DFT results

Q: What does r2SCAN+U ΔSCF, scaled to measurement give for Cs3Sr2F7 (I4/mmm)?
A: The estimated position of the lowest-energy 4f–5d absorption of trivalent cerium is 4.07 eV.

Q: What does evGW0 give for Ba8PbZn15O24 (Fmm2)?
A: The calculated E_g is 3.02 eV.

Task: estimate the DFT (r2SCAN) result for the (11-1) surface of ordered AgIn0.5Al0.5O2 (P2/m).
Answer: γ_surf 0.72 J m-2

Task: estimate the DFT (r2SCAN) result for Hf12Sn3TaO32 (C2).
Answer: modulus of rigidity 78 GPa and elastic modulus 205 GPa

Experimentally, CoSi (P213) has a work function of 4.87 eV (polycrystal).
Q: What does DFT (r2SCAN) give for the (110) surface of B20 CoSi (P213) (no spin)?
A: The work function φ is 5.07 eV.

Task: estimate the the study of adsorption in HSE06+D4 (starting from r2SCAN's structures) result for the (201) surface of ordered Hf0.25Ti0.75N (Cmmm).
Answer: E_ads(H) from HSE06+D4 -0.41 eV, E_ads(Cl) from HSE06+D4 -2.51 eV and difference in adsorption energies ΔE_ads(H) − ΔE_ads(Cl) from D4-corrected HSE06 2.10 eV

Q: What does r2SCAN+rVV10 give for Hg5Br2 (C2/m)?
A: The modulus of rigidity is 8 GPa and the elastic modulus is 22 GPa.

Q: What does DFT (r2SCAN) give for BaHfSi3O9 (P-6c2)?
A: The bulk elastic modulus is 112 GPa.

Q: What does DFT (r2SCAN) give for Sr2AgGe2 (C2/m)?
A: The formation energy is -0.58 eV per atom.

Q: What does r2SCANh give for ZnMoN2 (P63mc)?
A: The formation energy is -0.42 eV per atom.

Task: estimate the DFT (r2SCAN) result for ordered In2Se0.5S2.5 (Pmmn).
Answer: density ρ 4.69 g/cm³, energy above the lowest-energy combination of other phases 69 meV/atom and E_coh 3.37 eV per atom

Q: What does r2SCAN+rVV10 give for ordered Ag2Te0.5S2.5 (P-1)?
A: The formation energy is -0.01 eV per atom.

Q: What does G₀W₀@r2SCAN (with r2SCAN's spin-orbit coupling added) give for 1T-PtS2 (P-3m1)?
A: The calculated difference between the direct and fundamental band gaps (G0W0+SOC) is 0.29 eV.

Q: What does band alignment in G0W0 (on r2SCAN's bands) give for the (110) surface of Mg2CdS3 (Cmc21)?
A: The ionisation potential of the most stable crystal face from one-shot GW is 7.98 eV and the electron affinity χ at the G_0W_0 level is 3.52 eV.

Task: estimate the DFT (r2SCAN) result for Ni5Pt7 (C2/m).
Answer: largest atomic magnetic moment 1.07 μB, net magnetization 0.49 T, abs((N_↑ − N_↓)/(N_↑ + N_↓)) at E_F 53 % and min(E_non-FM) − E_FM 32 meV per magnetic atom

Q: What does DFT (r2SCAN) give for interstitial F in BiInO4 (Cmmm) (remark: with one O atom pushed out of its site, with the framework broken)?
A: The E_b of one added F atom is 0.69 eV.

Task: estimate the DFT (r2SCAN) result for the (21-31) surface of hexagonal zirconium ruthenium phosphide.
Answer: γ_surf 2.04 J m-2

Q: What does r2SCAN+DMFT at 600 K with a fixed double counting give for MnFe3Al4 (P4/mmm) (double counting: fixed, kelvin: 600)?
A: The spectral weight on magnetic ions normalised to the total at the poorer edge of the DMFT energy gap, assigned 0 if there is no gap or a broad band sets it is 0.00 %.

Q: What does G0W0 with spin-orbit coupling give for delta-calcium tellurite?
A: The calculated E_g is 5.78 eV.

Q: What does DFT (r2SCAN) give for GaRuO4 (P21/c)?
A: The largest atomic magnetic moment is 1.40 μB, the net magnetization is 0.00 T and the min(E_non-FM) − E_FM is -157 meV per magnetic atom.

Task: estimate the DFT (r2SCAN) result for ordered AgGaTe0.5S1.5 (C2).
Answer: formation energy -0.53 eV per atom

Q: What does DFT (r2SCAN) give for the (151) surface of FeCo3Ge (Cmcm)?
A: The γ_surf is 2.00 J m-2.

Q: What does hybrid DFT (HSE06) give for Cu2ZnSiTe2S2 (C2)?
A: The V/N is 22.5 Å³ per atom.

Q: What does r2SCAN+rVV10 give for SrAu3Si2 (Cmcm)?
A: The bulk elastic modulus is 104 GPa.

Task: estimate the r2SCAN+rVV10 result for K2PbTe2 (C2/c).
Answer: density ρ 4.24 g/cm³, energy above the lowest-energy combination of other phases 57 meV/atom and E_coh 2.86 eV per atom

Q: What does hybrid DFT (HSE06) give for Cd2SiS4 (I-4)?
A: The calculated minimum direct energy gap is 3.40 eV, the calculated E_g (with SOC) is 3.07 eV, the density ρ is 3.84 g/cm³ and the energy above the lowest-energy combination of other phases is 31 meV/atom.

Task: estimate the DD-r2SCANH with spin-orbit coupling result for Ga2SiTe (I-42d).
Answer: bandgap difference (lowest direct − fundamental, DD-r2SCANH) 0.14 eV

Q: What does r2SCAN+rVV10 give for Bi2InTe4 (R-3m)?
A: The density ρ is 7.41 g/cm³, the energy above the lowest-energy combination of other phases is 36 meV/atom, the E_coh is 2.79 eV per atom and the electronic DOS g(E_F) is 0.52 per eV per atom.

Q: What does DFT (r2SCAN) give for the (0001) surface of Ba2MgB6O12 (R-3)?
A: The γ_surf is 0.56 J m-2.

Q: What does DFT (r2SCAN) give for LaMoBO6 (P21/c)?
A: The density ρ is 4.90 g/cm³, the energy above the lowest-energy combination of other phases is 1 meV/atom and the E_coh is 6.47 eV per atom.

Q: What does r2SCAN+rVV10 give for the (102) surface of BeCdSn2As4 (I-42m)?
A: The valence band maximum below the vacuum level is 5.21 eV.

Task: estimate the DFT (r2SCAN) result for an isolated Re solute atom in Ti3B4 (Immm).
Answer: E_sol(Re_Ti) -0.46 eV, enthalpy of solution of Re substituting for Ti at the solubility limit 0.45 eV and ΔV per Re-for-Ti substitution -3.8 Å^3